RbBS2 (R-3c) by the study of doping limits (r2SCAN+rVV10, against HSE06's band edges) → n-type doping limit below the CBM 0.87 eV
BeZnGe2N4 (I-4) by the study of doping limits (r2SCAN, against HSE06's band edges) → n-type doping limit below the CBM 0.71 eV, VBM-referenced Fermi energy at the hole-doping limit 1.41 eV, doping limit (lesser of n-type and p-type) 0.71 eV